{"formula": "the reaction MoF6* → MoF5* + F* on Mo(321) precovered with 5.4 Al per nm²", "case": "1.11 nm² cell", "xc": "rev-vdW-DF2", "stretched Mo-F bond length in the TS geometry (bond breaking) [Å]": 2.28, "imaginary frequency of the transition state (magnitude, rigid slab) [cm^-1]": 196, "transition-state net Bader charge of the adsorbate [e]": -2.48, "zero-point energy correction to the forward activation energy [eV]": -0.02}